{"formula": "As1 Au5 Mg1", "sg": "P4/mmm, #123", "case": "neutral vacancy on the gold sublattice (V(Au)) (10-fold site), calculated in a cell of 28 atoms", "xc": "HSE", "average DOS within approximately ±0.4 eV of the Fermi level [states/eV per atom]": 0.325}
{"formula": "Al3 Ga4 P7", "sg": "Imm2, #44", "xc": "HSE", "calculated widest DOS gap near the Fermi level EF [eV]": 2.296, "calculated E_LUMO − E_HOMO [eV]": 2.296}
{"formula": "Ni1 Rh2 Ti1", "sg": "P4/mmm, #123", "case": "neutral nickel-on-rhodium antisite (Ni(Rh)), 32-atom supercell, referenced to the pure elements", "xc": "LDA", "remark": "doubtful: it includes the strain energy of another functional's geometry", "formation enthalpy [eV]": 0.4}
{"formula": "MnFePd3Ni3", "sg": "P4mm", "case": "neutral Pd-on-Fe antisite, 32-atom cell, from the pure elements", "xc": "MACE-MPA-0 (machine-learned potential)", "formation enthalpy [eV]": 0.5}